crystal & space group & case & functional & remark & result \\
\hline
Ge$_3$Si & R-3m & (0001) biaxial strain, ε = +1.5% & DFT-PBE & - & energy relative to the unstrained structure 5.241 meV per atom; avg. in-plane stress (+ = tension) 2.340 GPa \\
LaMnRuSi$_2$ & I-4m2 & [100] axis strained by +3%, remaining dimensions unchanged & SevenNet-l3i5 (machine-learned potential) & - & energy relative to the unstrained structure 7.763 meV per atom; σ$_{uniaxial}$ (tensile > 0) 4.571 GPa \\
SrCaNi$_4$As$_4$ & C2/m & uniaxially strained by +3% along [100] & SevenNet-0 (machine-learned potential) & - & energy relative to the unstrained structure 2.465 meV per atom; σ$_{uniaxial}$ (tensile > 0) 1.521 GPa \\
EuSnN2 & P3m1 & +1.6% biaxial strain in the (0001) plane & MACE-MPA-0 (machine-learned potential) & - & energy relative to the unstrained structure 0.858 meV per atom; avg. in-plane stress (+ = tension) 0.592 GPa \\
Sc$_2$In$_2$AlN$_5$ & R3m & (0001) biaxial strain, ε = +1.2% & DFT-PBEsol & - & energy relative to the unstrained structure 4.498 meV per atom; avg. in-plane stress (+ = tension) 5.366 GPa \\
SnPb$_2$S$_3$ & I4/mmm & [001] axis strained by +1.5%, remaining dimensions unchanged & SCAN & - & energy relative to the unstrained structure 2.417 meV per atom; σ$_{uniaxial}$ (tensile > 0) 1.998 GPa \\
CdSnGe2O7 & C2 & -2.4% biaxial strain in the (001) plane & MACE-MPA-0+D3(BJ) (machine-learned potential) & - & energy relative to the unstrained structure 7.311 meV per atom; avg. in-plane stress (+ = tension) -3.822 GPa \\
Co$_5$Pd & R32 & uniaxially strained by -3% along [1-100] & EAM (force field) & - & energy relative to the unstrained structure 5.665 meV per atom; σ$_{uniaxial}$ (tensile > 0) -5.500 GPa \\
Zn2SiO4 & I-42d & +0.75% biaxial strain in the (001) plane & DFT-PBE & - & energy relative to the unstrained structure 0.517 meV per atom; avg. in-plane stress (+ = tension) 1.079 GPa \\
CsTlCl3 & Fm-3m & +2% uniaxial strain along [111] & PET-OMAD-S (machine-learned potential) & - & energy relative to the unstrained structure 0.126 meV per atom; σ$_{uniaxial}$ (tensile > 0) 0.042 GPa \\
TaWC$_2$ & P3m1 & uniaxially strained by -1.2% along [1-100] & DFT-PBE & doubtful & energy relative to the unstrained structure 0.824 meV per atom \\
SnGe & P3m1 & (0001) biaxial strain, ε = -1% & PET-OMAD-S (machine-learned potential) & - & energy relative to the unstrained structure 1.555 meV per atom; avg. in-plane stress (+ = tension) -0.883 GPa \\
GaAlNAs & P3m1 & uniaxially strained by +4.5% along [1-100] & DFT-PBEsol & doubtful & energy relative to the unstrained structure 7.494 meV per atom \\
ZrO2 & P42/nmc & +3% shear strain between [001] and [100] & DFT-PBE & - & energy relative to the unstrained structure 0.368 meV per atom; tangential stress 0.343 GPa \\
Ba2TiTaO6 & P4/mmm & -3% biaxial strain in the (110) plane, other dimensions held & DFT-PBEsol & doubtful & energy relative to the unstrained structure 36.86 meV per atom \\
GeO2 & Pccn & +1.5% biaxial strain in the (001) plane & DFT-r2SCAN & - & energy relative to the unstrained structure 2.490 meV per atom; avg. in-plane stress (+ = tension) 1.982 GPa \\
MoSSe & P-6m2 & (0001) biaxial strain, ε = +0.75% & SevenNet-0+D3(BJ) (machine-learned potential) & - & energy relative to the unstrained structure 1.541 meV per atom; avg. in-plane stress (+ = tension) 1.759 GPa \\
TiMoC & I-4m2 & (001) biaxial strain, ε = -0.5% & PET-OMat-S (machine-learned potential) & - & energy relative to the unstrained structure 0.916 meV per atom; avg. in-plane stress (+ = tension) -2.220 GPa \\
orthorhombic NiGe & Pnma & -1% biaxial strain in the (010) plane & DFT-PBE & doubtful & energy relative to the unstrained structure 1.433 meV per atom \\
ζ-FeZn$_{13}$ & - & biaxially strained by +1.6% in the (001) plane, cell otherwise fixed & DFT-PBEsol & doubtful & energy relative to the unstrained structure 4.820 meV per atom \\
Ta$_2$VN$_3$ & P-6 & (0001) biaxial strain, ε = -1.5% & DFT (LDA) & - & energy relative to the unstrained structure 10.79 meV per atom; avg. in-plane stress (+ = tension) -11.18 GPa \\
V$_3$GeTe$_5$Se & Fmm2 & +1.5% shear deformation between [010] and [001] & PET-MAD-S 1.6 (machine-learned potential) & - & energy relative to the unstrained structure 0.820 meV per atom; tangential stress 0.832 GPa \\
L10 NiFe & P4/mmm & [001] axis strained by +1.6%, remaining dimensions unchanged & SevenNet-0 (machine-learned potential) & - & energy relative to the unstrained structure 2.073 meV per atom; σ$_{uniaxial}$ (tensile > 0) 3.623 GPa \\
MgZnO$_2$ & R-3m & biaxially strained by +1.5% in the (0001) plane, cell otherwise fixed & DFT-PBEsol & - & energy relative to the unstrained structure 5.320 meV per atom; avg. in-plane stress (+ = tension) 5.643 GPa \\
NiCu & C2/m & -1.2% uniaxial strain along [010] & CHGNet 0.3.0 (machine-learned potential) & - & energy relative to the unstrained structure 0.834 meV per atom; σ$_{uniaxial}$ (tensile > 0) -2.006 GPa \\
Ba$_2$CeZrO$_6$ & P4/mmm & uniaxially strained by +2.4% along [110] & SevenNet-0 (machine-learned potential) & - & energy relative to the unstrained structure 5.379 meV per atom; σ$_{uniaxial}$ (tensile > 0) 4.246 GPa \\
cubic perovskite PbSnO$_3$ & - & uniaxially strained by -2% along [001] & DFT-PBEsol & - & energy relative to the unstrained structure 4.620 meV per atom; σ$_{uniaxial}$ (tensile > 0) -5.369 GPa \\
GeBr$_4$ & P-43m & biaxially strained by +4.5% in the (001) plane, cell otherwise fixed & r²SCAN+D3(BJ) & - & energy relative to the unstrained structure 3.577 meV per atom; avg. in-plane stress (+ = tension) 0.340 GPa \\
SiO$_2$ & P6$_2$22 & biaxially strained by +1.6% in the (11-20) plane, cell otherwise fixed & DFT-PBE & - & energy relative to the unstrained structure 6.363 meV per atom; avg. in-plane stress (+ = tension) 4.765 GPa \\
SiGe & Pmna & -2% biaxial strain in the (001) plane & DFT-r2SCAN & - & energy relative to the unstrained structure 9.352 meV per atom; avg. in-plane stress (+ = tension) -3.501 GPa \\
WSSe & Cm & uniaxially strained by +1.5% along [010] & PET-OMAD-S+D3(BJ) (machine-learned potential) & - & energy relative to the unstrained structure 2.506 meV per atom; σ$_{uniaxial}$ (tensile > 0) 3.098 GPa \\
Nb$_3$CN$_2$ & P-6m2 & (0001) biaxial strain, ε = -4.5% & PET-OMat-S (machine-learned potential) & - & energy relative to the unstrained structure 98.08 meV per atom; avg. in-plane stress (+ = tension) -33.45 GPa \\